Computed values

- CuNiCo (No. 164): PBEsol formation energy from the elements 0.01 eV atom⁻¹
- AuPdZrYBa (No. 63): r2SCAN formation energy from the elements -0.60 eV atom⁻¹
- Rh$_{2}$CrV (No. 139): r2SCAN formation energy from the elements -0.26 eV atom⁻¹
- Os$_{5}$Re$_{4}$B (No. 164): r2SCAN formation energy from the elements -0.13 eV atom⁻¹
- AlSiNSeF$_{2}$ (No. 14): r²SCAN+rVV10 formation energy from the elements -2.13 eV atom⁻¹
- CdZnB2As4 (I-42m): r²SCAN+rVV10 formation energy from the elements 0.02 eV atom⁻¹
- In$_{5}$Mn$_{7}$Ta$_{8}$ (No. 115): r2SCAN formation energy from the elements -0.06 eV atom⁻¹
- PAt$_{3}$O$_{4}$ (No. 146): r²SCAN+rVV10 formation energy from the elements -0.94 eV atom⁻¹
- Cu3FeIn2Te6 (P-4m2): r²SCAN+rVV10 formation energy from the elements -0.23 eV atom⁻¹
- ZnCu$_{2}$V (No. 123): r2SCAN formation energy from the elements -0.03 eV atom⁻¹
- orthorhombic NiLuO$_{3}$: r2SCAN formation energy from the elements -2.50 eV atom⁻¹
- P$_{4}$S$_{10}$ (No. 161): r²SCAN+rVV10 formation energy from the elements -0.19 eV atom⁻¹ [measured: P2S5 (P-1): formation enthalpy = -186 kJ/mol]